DFT results

LDA (VWN) predicts that BiSbOS2 (P4/nmm) ((001) plane strained biaxially by +3%) has a calculated band gap of 0.32 eV.
DFT (r2SCAN) predicts that TlBaLiSb2 (I-4m2) has a formation energy of -0.71 eV per atom.